DFT results

formula  system  theory  remark  N 1s binding energy shift relative to N bonded to 2 H and N in gas-phase N₂H₄ [eV]  initial-state contribution to the N 1s core-level shift relative to N bonded to 2 H and N in gas-phase N₂H₄ [eV]  core-hole screening contribution to the N 1s binding energy shift with respect to N bound to 2 H and another N in gaseous N₂H₄ [eV]
low-cristobalite SiO₂ (101) facet terminated by single silanols at 4.9/nm²  N atom (in a molecule with no bond to the surface; bonded to 2 H and N; accepting an H bond from O; one of 2 alike) of intact adsorbed N2H4, adsorbed at a surface density of 0.61 × 10¹⁴ per cm²  r²SCAN ΔSCF on r²SCAN+rVV10 geometries  not checked against measurements  0.78  1.79  -1.01